compound & space group & case & method & remark & p-orbital spin population in the atom's PAW sphere [electrons] \\
\hline
HfSiO₄ & #141 & antisite Si on the Hf sublattice complexed with a vacancy on the Hf sublattice, charge -1, spin 1/2, about C1 symmetry, nucleus: O with 1 Si at 1.70 Å and 1 Hf at 2.36 Å, with the most spin & HSE06 & - & 0.696 \\
monoclinic HfO2 & P21/c & Pb on Hf's site, charge -1, spin 1/2, about C1 symmetry, nucleus: O with 2 Hf at 2.02 to 2.04 Å and 1 Pb at 2.29 Å, 2.29 Å from the atom with the most spin & HSE06 & this charge is never the stable one & 0.050 \\
monoclinic ZrO2 & P21/c & Mn on Zr's site, charge -2, spin 5/2, about C1 symmetry, nucleus: O with 2 Zr at 1.98 to 2.07 Å and 1 Mn at 2.12 Å, 2.12 Å from the atom with the most spin & HSE06 & - & 0.017 \\
alpha-Al2O3 & R-3c & Ga on Al's site next to interstitial Cu, charge +3, spin 1, about C1 symmetry, nucleus: O with 4 Al at 1.91 to 2.12 Å and 1 Cu at 1.92 Å, 1.92 Å from the atom with the most spin, the higher in isotropic coupling's size of 2 such & HSE06 & - & 0.140 \\
4H-SiC & #186 & substitutional N impurity at the C site complexed with a substitutional Ti impurity at the Si site, 4H polytype, charge 0, spin 1/2, on the hexagonal site of C and the quasi-cubic site of Si, about Cs symmetry, nucleus: N with 3 Si at 1.83 Å and 1 Ti at 2.11 Å, part of the defect, 2.11 Å from the atom with the most spin & HSE06 & - & -0.001 \\
β-Ga₂O₃ & #12 & substitutional Pt impurity at the Ga site, charge 0, spin 1/2, on the Ga site with 6 O at a mean 2.00 Å, about C1 symmetry, nucleus: O with 2 Ga at 1.84 to 1.95 Å and 1 Pt at 2.02 Å, 2.02 Å from the atom with the most spin & HSE06 & - & 0.010 \\
rutile SnO₂ & #136 & substitutional Ga impurity at the Sn site complexed with a vacancy on the O sublattice, charge +2, spin 1/2, about Cs symmetry, nucleus: O with 1 Ga at 1.96 Å and 2 Sn at 2.11 Å, 2.74 Å from the atom with the most spin, mean of 2 alike & HSE06 & - & 0.026 \\
cubic BN & - & substitutional Ti impurity at the B site, charge -1, spin 1, about Td symmetry, nucleus: N with 3 B at 1.49 Å and 1 Ti at 1.89 Å, 1.89 Å from the atom with the most spin, mean of 4 alike & HSE06 & - & -0.008 \\
C & #227 & Be on a lattice site complexed with Be on a lattice site, charge 0, spin 1, about C3v symmetry, nucleus: Be with 6 C at 1.60 to 2.04 Å and 1 Be at 1.86 Å, part of the defect, 3.12 Å from the atom with the most spin & HSE06 & - & 0.049 \\
rutile GeO₂ & - & substitutional Cu impurity at the Ge site, charge +1, spin 2, about C2v symmetry, nucleus: O with 3 Ge at 1.89 to 1.90 Å, 3.43 Å from the atom with the most spin, mean of 4 alike & HSE06 & - & 0.026 \\
α-quartz SiO2 & P3221 & Sn on Si's site next to interstitial Na, charge 0, spin 1/2, about C1 symmetry, nucleus: O with 1 Si at 1.59 Å, 1 Sn at 2.03 Å and 1 Na at 2.19 Å, 2.03 Å from the atom with the most spin & HSE06 & - & 0.019 \\